Calculations on ordered In0.875Al0.125P (F-43m) with r²SCAN+rVV10 shifted to the HSE06 gap yield a direct-transition absorption coefficient α(589 nm) of 3.5 per μm and an ideal solar cell efficiency η (thickness L = 0.5 μm, direct absorption) of 26.9 %. Calculations on CrCoAl12 (Amm2) with r2SCAN yield an elastic modulus c44 of 72.6 GPa, an elastic modulus c55 of 66.8 GPa and an elastic modulus c66 of 50.9 GPa. Calculations on CaIrCl6 (C2/m) with r²SCAN+rVV10 yield a nearest-neighbour bond length d(Ir–Cl) of 2.30 angstrom and a nearest-neighbour bond length d(Ca–Cl) of 2.73 angstrom. With HSE06, we obtain for C24H26Cd2N4O10 (P-1) a calculated VBM–CBM gap of 4.57 eV. With r2SCAN, we obtain for Sr3Co2Ni4P6 (Immm) a Co 3d electron count per atom (filled states) of 7.9, an E_F-referenced center of mass of the occupied Co 3d partial DOS of -2.56 eV, a Ni 3d electron count per atom (filled states) of 8.9, an E_F-referenced center of mass of the occupied Ni 3d partial DOS of -2.66 eV, a P 3p electron count per atom (filled states) of 4.1 and an E_F-referenced center of mass of the occupied P 3p partial DOS of -4.18 eV. With r2SCAN, we obtain for MgAgAuGa (F-43m) an electronic DOS at the Fermi energy of 0.21 per eV per atom. With r2SCAN, we obtain for LaRhGa3 (Cmcm) an electronic DOS at the Fermi energy of 0.32 per eV per atom. With r²SCAN+rVV10, we obtain for C5H4N4S (Ibam) a hole effective mass along the c axis of 11 m0, an a-axis hole effective mass of 13 m0 and a m_h* (∥ b) of 34 m0. Calculations on RhIrGaAl (F-43m) with r2SCAN yield a density of states at the Fermi energy including spin-orbit interaction of 0.35 per eV per atom. Calculations on La3Pd2B2N3 (I4/mmm) with r2SCAN yield a ⟨q_Bader⟩(La) of 1.73 e, a ⟨q_Bader⟩(Pd) of -0.40 e, a ⟨q_Bader⟩(B) of 0.82 e and a ⟨q_Bader⟩(N) of -2.01 e. With r²SCAN+rVV10, we obtain for SrEuBr2F2 (P4mm) a density of states effective mass for electrons of 0.37 m0, a 300 K effective density of conduction-band states N_C of 5.8e+18 cm^-3, a gap to the next-higher conduction band in the same spin channel of 0.43 eV, a ΔE from CBM to opposite-spin CBM of 0.18 eV, a m*_DOS,h of 32 m0 and an effective valence band density of states (300 K) of 4.6e+21 cm^-3. Calculations on Cu5AuZn4 (P4/mmm) with r2SCAN yield a V/N of 12.8 Å³/atom. Calculations on PaNF (R-3m) with r2SCAN yield a V/N of 14.5 Å³/atom. Calculations on HfNb5 (Cmmm) with r2SCAN yield a plasma energy ħω_p of 6.21 eV, a root-mean-square Fermi velocity of 4.26 ×10⁵ m/s, a resistivity–mean free path product (ρλ) of 5.87 ×10⁻¹⁶ Ω m², a smallest principal plasma frequency of 5.15 eV, a plasma frequency along the direction where it is highest of 6.75 eV and a resistivity–mean free path product along the best axis of 4.93 ×10⁻¹⁶ Ω m². With r2SCAN, we obtain for EuMoO4F (P21/c) an elastic modulus c46 of 3.8 GPa. Calculations on Bi4B6O15 (C2/c) with r2SCAN yield an electron effective mass of 1.20 m0. With r2SCAN, we obtain for Ir-193 Mossbauer data on FeNiIr4Ga2 (P4/mmm) an isomer shift (IS) at the Ir site relative to Ir metal of -0.86 mm/s. Calculations on Ca6GaN5 (P63/mcm) with HSE06 yield a calculated smallest direct gap of 1.81 eV and a calculated energy gap including spin-orbit interaction of 1.63 eV. With r²SCAN+U, we obtain for Li2UPuBr8 (P2/m) an effective electron mass in the b direction of 37 m0. Calculations on RbVH2Cl8 (P-1) with r²SCAN+rVV10 yield an electron effective mass of 7.50 m0. With r²SCAN+rVV10, we obtain for NaTl2InI4 (P2/m) a convex hull distance ΔE_hull of 36 meV/atom, a cohesive energy per atom of 2.61 eV per atom, a mass density of 5.53 g/cm^3 and a formation enthalpy with spin-orbit coupling of -0.774 eV per atom. Calculations on LaZrAu2Ga2 (P-6m2) with r2SCAN yield a net spin moment of 0.10 μB/atom. With r2SCAN, we obtain for Sc6Sb3As2Se (C2/m) (remark: metallic, and in good metals electrons carry most of the heat) a ratio of bulk modulus to shear modulus of 1.58, a v_l of 5.29 km/s, a S-wave velocity V_S of 3.10 km/s, a mean acoustic wave velocity of 3.44 km/s, a Debye temp. of 361 K and a minimum phonon thermal conductivity of 0.79 W/(m·K). With r²SCAN+rVV10, we obtain for FrIrCl6 (R-3m) a real dielectric function ε_1(633 nm) of 1.6 and an optical dielectric constant (imaginary part, 633 nm) of 0.95. With r2SCAN, we obtain for CrMnIrGe (F-43m) a m(Cr) of -2.47 Bohr magnetons, a m(Mn) of 3.74 Bohr magnetons, a m(Ir) of 0.33 Bohr magnetons and a m(Ge) of 0.09 Bohr magnetons. With r²SCAN+rVV10, we obtain for C8H16N2O4 (P21/c) a valence-band separation E_v1 − E_v2 of 0.00 eV. With r2SCAN, we obtain for Tl2YbP4O12 (I-4) a Bader volume averaged over Tl sites of 27.4 Å3, a Bader volume averaged over Yb sites of 14.8 Å3, a Bader volume averaged over P sites of 3.0 Å3 and a Bader volume averaged over O sites of 15.7 Å3. With r2SCAN, we obtain for CsRbCl2F8 (I-4) a convex hull distance ΔE_hull of 23 meV/atom, a cohesive energy per atom of 2.45 eV per atom and a mass density of 3.42 g/cm^3. With r2SCAN, we obtain for Ta8Fe (I4/mmm) a ⟨q_Bader⟩(Ta) of 0.09 e and a ⟨q_Bader⟩(Fe) of -0.75 e. Calculations on modified spinel zinc orthosilicate with r2SCAN yield a density of states effective mass for electrons of 0.33 m0, a 300 K effective density of conduction-band states N_C of 4.8e+18 cm^-3, an E_CB2 − E_CB1 of 2.48 eV, a valence-band hole effective mass of 1.6 m0, a m*_DOS,h of 3.1 m0 and an effective valence band density of states (300 K) of 1.4e+20 cm^-3. With r2SCAN, we obtain for MgZr7 (Fm-3m) a modulus of rigidity (G) of 31.4 GPa, a Young's modulus of 83.7 GPa, a Poisson's ratio of 0.33, a mass density of 5.97 g/cm^3, a bulk modulus (K) of 83.6 GPa and a universal anisotropy index A^U of 0.42. With r2SCAN, we obtain for K3CaNp2O9 (P-3m1) a net spin moment of 0.00 μB/atom.